DFT results

Within DFT (r2SCAN), RhAl6Si2 (space group P-62m) is found to have a mean interband ε2 from 800 to 2500 nm of 33. Sc5PdIn4 (space group P4/mmm) was studied in DFT (r2SCAN), where its mean interband ε2 from 800 to 2500 nm equals 27. Within DFT (r2SCAN), AcPdSi3 (space group I4mm) is found to have a mean interband ε2 from 800 to 2500 nm of 25. Within r²SCAN+rVV10, inverse perovskite Pr3InN is found to have a mean interband ε2 from 800 to 2500 nm of 11. RhPt2Cu (space group Cmmm) was studied in DFT (r2SCAN), where its mean interband ε2 from 800 to 2500 nm equals 57. Within DFT (r2SCAN), Sr2AgGa3Sn4 (space group P-4m2) is found to have a mean interband ε2 from 800 to 2500 nm of 22. Pd2PtZn3 (space group P4/mmm) was studied in DFT (r2SCAN), where its mean interband ε2 from 800 to 2500 nm equals 13. Within DFT (r2SCAN), La3AlGe (space group Fmmm) is found to have a mean interband ε2 from 800 to 2500 nm of 37. Rh3SbTe (space group Pmc21) was studied in DFT (r2SCAN), where its mean interband ε2 from 800 to 2500 nm equals 31. YRu2Si2 (space group I4/mmm) was studied in DFT (r2SCAN), where its mean interband ε2 from 800 to 2500 nm equals 22. Sc2MgMo (space group Pmmm) was studied in DFT (r2SCAN), where its mean interband ε2 from 800 to 2500 nm equals 39. Within DFT (r2SCAN), Sc2Pt9Ga (space group P4/mmm) is found to have a mean interband ε2 from 800 to 2500 nm of 33. Within DFT (r2SCAN), Pt5Cu3 (space group P1) is found to have a mean interband ε2 from 800 to 2500 nm of 76. Ta4SiP (space group P4/mcc) was studied in DFT (r2SCAN), where its mean interband ε2 from 800 to 2500 nm equals 35. Within DFT (r2SCAN), MgPd6Al (space group P4/mmm) is found to have a mean interband ε2 from 800 to 2500 nm of 36. Within DFT (r2SCAN), FeGe (iron germanide) (space group Pnma) is found to have a mean interband ε2 from 800 to 2500 nm of 34. Within DFT (r2SCAN), Y2RhGeSi (space group C2/m) is found to have a mean interband ε2 from 800 to 2500 nm of 27. Within DFT (r2SCAN), Ti2MoGe (space group P4/mmm) is found to have a mean interband ε2 from 800 to 2500 nm of 34. Hf2PN (space group P63/mmc) was studied in DFT (r2SCAN), where its mean interband ε2 from 800 to 2500 nm equals 40. Ba2PdAu6Si (space group R-3m) was studied in DFT (r2SCAN), where its mean interband ε2 from 800 to 2500 nm equals 25. LaYIr (space group C2/m) was studied in DFT (r2SCAN), where its mean interband ε2 from 800 to 2500 nm equals 24. Y2PdSn4 (space group Amm2) was studied in DFT (r2SCAN), where its mean interband ε2 from 800 to 2500 nm equals 30. Within DFT (r2SCAN), NdIrGe (space group Pnma) is found to have a mean interband ε2 from 800 to 2500 nm of 41. Within DFT (r2SCAN), La2Ru2Zn3 (space group C2/m) is found to have a mean interband ε2 from 800 to 2500 nm of 37. Hf3NiRhPdAl3 (space group P-6) was studied in DFT (r2SCAN), where its mean interband ε2 from 800 to 2500 nm equals 27. Sc6GeP2S3 (space group C2/m) was studied in DFT (r2SCAN), where its mean interband ε2 from 800 to 2500 nm equals 4.9. Within DFT (r2SCAN), YNiRuB2 (space group I-4m2) is found to have a mean interband ε2 from 800 to 2500 nm of 26. Within DFT (r2SCAN), Nb2Ga3 (space group P4/m) is found to have a mean interband ε2 from 800 to 2500 nm of 34. Within DFT (r2SCAN), HfCo2Cu (space group P4/mmm) is found to have a mean interband ε2 from 800 to 2500 nm of 25. Within DFT (r2SCAN), Sr2CuGe2 (space group C2/m) is found to have a mean interband ε2 from 800 to 2500 nm of 12. Sc3AgGa5 (space group P-62m) was studied in DFT (r2SCAN), where its mean interband ε2 from 800 to 2500 nm equals 24. SrPd2 (space group P63/mmc) was studied in DFT (r2SCAN), where its mean interband ε2 from 800 to 2500 nm equals 29.